[TASK] an O vacancy with added N near the interface of amorphous SiO2 on amorphous InGaZnO4, 1.2 Å into the amorphous InGaZnO4 from interface 2 (remark: one site in one model; one charge is only metastable; the glass itself may hold the carrier; includes a wider rearrangement of the stack; its depth differs with its charge; the same calculation in HSE06 missed its lab check): (+3/+2) charge transition level above the VBM of amorphous InGaZnO₄ = -0.73 eV